Calculated properties

Within r2SCAN, AlFeMgO₄ in #74 (remark: not the ground state) is found to have a K_0 of 195 GPa.
Within v2-sregTM, a Zr-for-Ta substitution (Zr_{Ta}) in C₃Cr₂Ta₂ in #2 (1 in 10) is found to have an electronic DOS in a window of about ±0.4 eV centered on the Fermi energy of 0.496 states/eV per atom.
The neutral Cd self-interstitial (Cdᵢ) in ordered Mg₀.₂Cd₀.₈S in #119 (30-atom cell) was studied in PBEsol, where its largest displacement of a host atom equals 1.670 Å.
Within PBEsol, a Li-for-Ag substitution (Li_{Ag}) (next to 2 Ag and 10 Pt) in Ag₃Pt₅ in #65 (16.7% Li) is found to have an electronic DOS in a window of about ±0.4 eV centered on the Fermi energy of 0.828 states/eV per atom.
Within r2SCAN, MgCd5Te6 in P-4m2 is found to have a calculated widest band gap in the vicinity of the Fermi level of 1.407 eV and a calculated HOMO-LUMO gap of 1.407 eV.
Ge₂Lu₂O₇ in #12 was studied in AM05, where its calculated band gap equals 3.61 eV.
An Ir-for-Co substitution (Ir_{Co}) in Co₂Fe₇Y₃ in #12 (1 in 6) was studied in PBEsol, where its electronic DOS in a window of about ±0.4 eV centered on the Fermi energy equals 1.081 states/eV per atom, its spin polarization near the Fermi level equals -24.48 %, its total magnetization of the cell equals 42.98 Bohr magnetons and its highest spin moment of any atom equals 1.984 Bohr magnetons.
A neutral Hg-on-S antisite (site 3 of 3) in HgZn3S3Se in R3m (32-atom cell) was studied in rev-vdW-DF2, where its calculated widest band gap in the vicinity of the Fermi level equals 0.987 eV and its calculated HOMO-LUMO gap equals 0.138 eV.
Within HSEsol, Sn substituting for In in In4PAsSb2 in I-42m (1 in 16) is found to have a highest spin moment of any atom of 0.066 Bohr magnetons.
Within r²SCAN+rVV10, a neutral Mo-on-Se antisite (Mo_{Se}) (site 1 of 2) in Mo₂SSe₂Te in #187 (36-atom cell, from the pure elements) is found to have a formation energy E_f of 4.68 eV.
A Ga-for-Sn substitution (Ga_{Sn}) in CGe₃Si₃Sn in #160 (1 in 4) was studied in r2SCAN, where its unit-cell edge length a equals 3.801 Å, its cell length c equals 37.69 Å, its doped-site bond distance d_avg, averaged over the 3 nearest neighbours equals 2.218 Å and its change in cell volume per atom equals -1.429 %.
Within LDA, FeIr2Ni in I-4m2 is found to have a net magnetization of 0.59 μB/atom.
A Hf-for-Zr substitution (Hf_{Zr}) (next to 6 Au and 4 Pt) in Au₃PtZr₂ in #99 (1 in 8) was studied in r²SCAN+rVV10, where its substitution energy equals 0.00 eV.
Within LDA, the (010) surface of ZrRhGe in Pnma (8.0 Å film) (remark: doubtful: it includes the strain energy of another functional's geometry) is found to have a surface energy σ of 2.38 J m⁻².
Within r2SCAN, a Ge-for-As substitution (Ge_{As}) in AsBr₂Ca₃Cl in #123 (1 in 4) is found to have a unit-cell edge length a of 5.837 Å, a cell length c of 5.960 Å, a doped-site bond distance d_avg, averaged over the 6 nearest neighbours of 2.961 Å and a change in cell volume per atom of 0.673 %.
Within r²SCAN+D3(BJ), a (100)-oriented CdHgS₃Zn surface in #4 (18.1 Å film) is found to have an electron affinity (EA) of 4.45 eV.
Within HSE06, Al₃Ga₄InN₈ in #8 is found to have a calculated widest band gap in the vicinity of the Fermi level of 3.172 eV and a calculated HOMO-LUMO gap of 3.172 eV.
A neutral As-on-B antisite (As_{B}) (site 1 of 5) in As₄B₅Ga₃N₄ in #8 (32-atom cell, from the pure elements) was studied in r2SCAN (remark: doubtful), where its formation energy E_f equals 3.73 eV.
a (001)-oriented MgPb₂S₃ surface in #71 (12.2 Å film) was studied in MS1, where its ionisation energy equals 4.68 eV.
Within r2SCAN, a neutral Ir vacancy (next to 9 Ir and 3 Pt) in Ir2CoPt in R3m (36-atom cell) is found to have an electronic DOS in a window of about ±0.4 eV centered on the Fermi energy of 1.077 states/eV per atom, a spin polarization near the Fermi level of -17.14 %, a total magnetization of the cell of 19.72 Bohr magnetons and a highest spin moment of any atom of 2.093 Bohr magnetons.
A neutral Sn-on-Si antisite (Sn_{Si}) (site 2 of 4) in ordered Sn₀.₂₅Si₀.₂₅Ge₀.₅ in #8 (32-atom cell, from the pure elements) was studied in HSE06, where its formation energy E_f equals 0.10 eV.
Within HISS, the (010) surface of Cd5SSeTe3 in Cm (8.9 Å film) is found to have an electron affinity (EA) of 3.73 eV.
Within SOGGA11, a Sb-for-N substitution (Sb_{N}) (site 2 of 4) in AlAs₂Ga₅N₄ in #8 (1 in 12) is found to have a substitution energy of 0.84 eV.
Li₂O₄Se in #91 was studied in PBEsol, where its static dielectric constant ε_0 equals 10.1.
a (112̄0)-oriented AsP₂Ta₃ surface in #187 (6.6 Å film) was studied in HSE06, where its calculated direct band gap equals 0.551 eV.
A neutral Cu-on-Hf antisite (Cu_{Hf}) in Al₅CuHf in #123 (28-atom cell) was studied in r2SCAN, where its average outward breathing displacement of the defect's nearest neighbours equals -0.092 Å and its largest displacement of a host atom equals 0.117 Å.
a (101̄1)-oriented PtV₄ surface in #166 (10.5 Å film) was studied in r2SCAN, where its average distance from each atom to its closest neighbor equals 2.409 Å, its z_max − z_min of the slab's atomic positions equals 9.403 Å and its separation of the closest pair of atoms equals 2.324 Å.
CsSeTeTi in #9 was studied in PBEsol, where its K_0 equals 13 GPa.
Within r2SCAN, the (110) surface of TaNbW2 in Fm-3m (4.5 Å film) is found to have a surface energy σ of 3.03 J m⁻².
Within mBEEF, Co₃Ta₂ in #43 (remark: doubtful: it includes the strain energy of another functional's geometry) is found to have a formation energy per atom of -0.13 eV atom⁻¹.
Within GAM, the (100) surface of ScCo2BSi in I4mm (5.4 Å film) is found to have a vacuum work function of 4.14 eV.
Within HSE06, a P-for-O substitution (P_{O}) (next to 1 Ge and 2 Zr) in GeO₈TiZr₂ in #65 (1 in 32) is found to have a unit-cell edge length a of 6.650 Å, a cell length b of 6.664 Å, a cell length c of 6.267 Å, a doped-site bond distance d_avg, averaged over the 3 nearest neighbours of 2.376 Å and a change in cell volume per atom of 2.696 %.